DFT (r2SCAN) predicts that a neutral vacant Nb site in La3NbO7 (space group Cmcm) (at the Nb-rich extreme) has an unrelaxed defect formation energy of 18.83 eV and a variation of the total magnetic moment of 1 Bohr magnetons.
DFT (r2SCAN) gives a neutral vacant P site in CrVO4-type TlPO4 (at the P-rich extreme) a formation energy E_f of 11.9 eV.